First-principles data

1. melt-quenched amorphous InGaZnO₄ (quench rate 3 K/ps), O atom (bonded to 3 In at 2.06 to 2.13 Å), quenched sample no. 4, free of defects: HSE06 on r²SCAN geometries (remark: such values missed their lab check; a learned potential made the glass) ¹⁷O quadrupolar coupling constant C_Q 4.13 MHz